magnesium cadmium zinc sulfide (MgCdZn<sub>2</sub>S<sub>4</sub>) [Pc, monoclinic] by r²SCAN -> volumetric mass density 3.79 g/cc, energy relative to competing phases 14 meV atom⁻¹, energy of cohesion 3.29 eV atom⁻¹